Computed values

formula & symmetry & theory & average distance between Hf and its 9 nearest neighbours [Å] & average distance between Zr and its 9 nearest neighbours [Å] \\
\hline
HfZr3O8 & Pm & r2SCAN meta-GGA & 2.267 & 2.276 \\